Within r2SCAN meta-GGA, intermetallic TbNiZn11 (space group C2/m, No. 12) is found to have a density ρ of 8.12 g/cm^3, an energy relative to the most stable decomposition products of 19 meV atom⁻¹ and a total density of states (TDOS) at E_F of 0.36 per eV per atom.

Within r2SCAN meta-GGA, TbBiSe3 (terbium bismuth selenide) (space group R3m, No. 160) is found to have a density ρ of 6.76 g/cm^3 and an energy relative to the most stable decomposition products of 36 meV atom⁻¹.

Within r2SCAN meta-GGA, CaMg2Sb2 (calcium magnesium antimonide) (space group P-3m1, No. 164) is found to have a density ρ of 3.87 g/cm^3 and an energy relative to the most stable decomposition products of -97 meV atom⁻¹. Experiment gives it a density of 3.95 g/cm³ (Al2CaSi2 type, direct density measurement).

Within r²SCAN+rVV10, CsS2Sb (space group P2_1/c, No. 14) is found to have a density ρ of 4.12 g/cm^3, an energy relative to the most stable decomposition products of -24 meV atom⁻¹ and a cohesive energy (E_coh) of 3.32 eV atom⁻¹.

AsNiO3 (space group P-31m, No. 162) was studied in r2SCAN meta-GGA, where its density ρ equals 4.83 g/cm^3, its energy relative to the most stable decomposition products equals 86 meV atom⁻¹ and its cohesive energy (E_coh) equals 4.42 eV atom⁻¹.

Within r²SCAN+rVV10, RbAuSe (rubidium gold selenide) (space group Cmcm, No. 63) is found to have a density ρ of 6.40 g/cm^3, an energy relative to the most stable decomposition products of -43 meV atom⁻¹ and a cohesive energy (E_coh) of 3.26 eV atom⁻¹.

La2Pd12As7 (space group P-3) was studied in r2SCAN meta-GGA, where its density ρ equals 9.45 g/cm^3, its energy relative to the most stable decomposition products equals -4 meV atom⁻¹, its cohesive energy (E_coh) equals 4.36 eV atom⁻¹ and its total density of states (TDOS) at E_F equals 0.45 per eV per atom.

α-SrSiO3 (space group C2/c) was studied in r²SCAN+rVV10, where its density ρ equals 3.69 g/cm^3, its energy relative to the most stable decomposition products equals -45 meV atom⁻¹ and its cohesive energy (E_coh) equals 6.37 eV atom⁻¹. In experiments on it, the density is 3.65 g/cm³ (monoclinic).

Within rev-vdW-DF2, BS (space group P63/mmc) is found to have a density ρ of 2.59 g/cm^3 and an energy relative to the most stable decomposition products of 11 meV atom⁻¹.

Within r2SCAN meta-GGA, Ta5As4 (space group I4/m) is found to have a density ρ of 12.00 g/cm^3, an energy relative to the most stable decomposition products of -13 meV atom⁻¹, a cohesive energy (E_coh) of 6.29 eV atom⁻¹ and a total density of states (TDOS) at E_F of 0.29 per eV per atom.

sulvanite Cu3S4V was studied in r2SCAN meta-GGA, where its density ρ equals 3.95 g/cm^3, its energy relative to the most stable decomposition products equals -122 meV atom⁻¹ and its cohesive energy (E_coh) equals 4.24 eV atom⁻¹. Experimentally, it has a density of 4 g/cm³ (sulvanite, specific gravity, natural mineral).

Tb6ScS8 (terbium scandium sulfide) (space group Fm-3m, No. 225) was studied in r2SCAN meta-GGA, where its density ρ equals 6.25 g/cm^3, its energy relative to the most stable decomposition products equals -4 meV atom⁻¹ and its total density of states (TDOS) at E_F equals 0.35 per eV per atom.

Within r²SCAN+rVV10, CdZnPb2As4 (cadmium zinc lead arsenide) (space group I-4, No. 82) is found to have a density ρ of 6.65 g/cm^3, an energy relative to the most stable decomposition products of 104 meV atom⁻¹, a cohesive energy (E_coh) of 2.74 eV atom⁻¹ and a total density of states (TDOS) at E_F of 0.022 per eV per atom.

Within r²SCAN+rVV10, LaPdO3 (lanthanum palladium oxide) (space group Pnma, No. 62) is found to have a density ρ of 7.56 g/cm^3, an energy relative to the most stable decomposition products of 33 meV atom⁻¹, a cohesive energy (E_coh) of 5.65 eV atom⁻¹ and a total density of states (TDOS) at E_F of 0.33 per eV per atom.

InAlTe3 (indium aluminum telluride) (space group Cc, No. 9) was studied in r2SCAN meta-GGA, where its density ρ equals 4.97 g/cm^3, its energy relative to the most stable decomposition products equals 3 meV atom⁻¹ and its cohesive energy (E_coh) equals 3.07 eV atom⁻¹.

Within r²SCAN+rVV10, orthorhombic yttrium indium oxide is found to have a density ρ of 6.53 g/cm^3, an energy relative to the most stable decomposition products of 32 meV atom⁻¹ and a cohesive energy (E_coh) of 5.99 eV atom⁻¹.

Within r2SCAN meta-GGA, Li2TeO4 (lithium tellurate) (space group P4_122, No. 91) is found to have a density ρ of 4.51 g/cm^3, an energy relative to the most stable decomposition products of -51 meV atom⁻¹ and a cohesive energy (E_coh) of 4.08 eV atom⁻¹. Experiment gives Li2TeO4 (P4122) a density of 4.48 g/cm³ (tetragonal, distorted inverse spinel, measured density).

InZr2Te4 (indium zirconium telluride) (space group P2/m, No. 10) was studied in GGA-PBEsol, where its density ρ equals 6.02 g/cm^3, its energy relative to the most stable decomposition products equals 31 meV atom⁻¹ and its total density of states (TDOS) at E_F equals 0.44 per eV per atom.

Within r2SCAN meta-GGA, LuAgSn (space group P-62m) is found to have a density ρ of 9.87 g/cm^3, an energy relative to the most stable decomposition products of 15 meV atom⁻¹, a cohesive energy (E_coh) of 4.02 eV atom⁻¹ and a total density of states (TDOS) at E_F of 0.13 per eV per atom.

RbTlTe (rubidium thallium telluride) (space group Pnma, No. 62) was studied in r²SCAN+U, where its density ρ equals 5.66 g/cm^3 and its energy relative to the most stable decomposition products equals -30 meV atom⁻¹.

Sc4ZrO (scandium zirconium oxide) (space group C2/c, No. 15) was studied in r2SCAN meta-GGA, where its density ρ equals 3.99 g/cm^3, its energy relative to the most stable decomposition products equals 25 meV atom⁻¹, its cohesive energy (E_coh) equals 5.16 eV atom⁻¹ and its total density of states (TDOS) at E_F equals 0.92 per eV per atom.

ferroelectric sodium nitrite (treated as non-magnetic) was studied in r²SCAN+U, where its density ρ equals 2.21 g/cm^3. Experimentally, NaNO2 (Imm2) has a density of 2.1 g/cm³ (300 K).

Within r²SCAN+rVV10, MnTa2S4 (manganese tantalum sulfide) (space group P-3m1, No. 164) is found to have a density ρ of 7.54 g/cm^3, an energy relative to the most stable decomposition products of 88 meV atom⁻¹, a cohesive energy (E_coh) of 5.79 eV atom⁻¹ and a total density of states (TDOS) at E_F of 0.13 per eV per atom.

Within r2SCAN meta-GGA, ScCoSi (scandium cobalt silicide) (space group Pnma, No. 62) is found to have a density ρ of 5.04 g/cm^3, an energy relative to the most stable decomposition products of -58 meV atom⁻¹, a cohesive energy (E_coh) of 5.26 eV atom⁻¹ and a total density of states (TDOS) at E_F of 0.33 per eV per atom.

Within r2SCAN meta-GGA, HfVO4 (hafnium vanadium oxide) (space group P2/c, No. 13) is found to have a density ρ of 7.92 g/cm^3, an energy relative to the most stable decomposition products of 25 meV atom⁻¹ and a cohesive energy (E_coh) of 6.93 eV atom⁻¹.

intermetallic YIn7 (space group Fm-3m, No. 225) was studied in r2SCAN meta-GGA, where its density ρ equals 7.21 g/cm^3, its cohesive energy (E_coh) equals 2.84 eV atom⁻¹ and its total density of states (TDOS) at E_F equals 0.45 per eV per atom.

Within r2SCAN meta-GGA, GeNaO5Ta (space group C2/c, No. 15) is found to have a density ρ of 5.76 g/cm^3, an energy relative to the most stable decomposition products of -4 meV atom⁻¹ and a cohesive energy (E_coh) of 5.86 eV atom⁻¹.

Cr3AlB4 (chromium aluminum boride) (space group Pmmm, No. 47) was studied in r2SCAN meta-GGA, where its density ρ equals 5.38 g/cm^3, its energy relative to the most stable decomposition products equals -4 meV atom⁻¹, its cohesive energy (E_coh) equals 5.23 eV atom⁻¹ and its total density of states (TDOS) at E_F equals 0.20 per eV per atom.

β-HfMo2O8 (space group C2/c) was studied in r²SCAN+rVV10, where its density ρ equals 5.91 g/cm^3, its energy relative to the most stable decomposition products equals -4 meV atom⁻¹ and its cohesive energy (E_coh) equals 6.35 eV atom⁻¹.

rock-salt cadmium oxide was studied in r2SCAN meta-GGA, where its density ρ equals 8.18 g/cm^3, its energy relative to the most stable decomposition products equals -339 meV atom⁻¹ and its cohesive energy (E_coh) equals 3.21 eV atom⁻¹. When it is measured, the density is 8 g/cm³ and the cohesive energy is 3.1916 eV per atom (cubic, 0 K).

NaZn2AlS4 (sodium zinc aluminum sulfide) (space group I-42m, No. 121) was studied in r2SCAN meta-GGA, where its density ρ equals 3.05 g/cm^3, its energy relative to the most stable decomposition products equals 51 meV atom⁻¹ and its cohesive energy (E_coh) equals 3.57 eV atom⁻¹.

Within r2SCAN meta-GGA, Sr3B2S6 (space group C2/c) is found to have a density ρ of 3.07 g/cm^3, an energy relative to the most stable decomposition products of -17 meV atom⁻¹ and a cohesive energy (E_coh) of 4.84 eV atom⁻¹.